Calculated properties

Within DFT (r2SCAN), BaPt4Au (No. 187) is found to have a ρ of 15.56 g/cc, a ΔE vs. competing phases of -9 meV per atom, an E_coh of 5.26 eV atom⁻¹ and an electronic density of states at the Fermi level N(E_F) of 0.62 per eV per atom.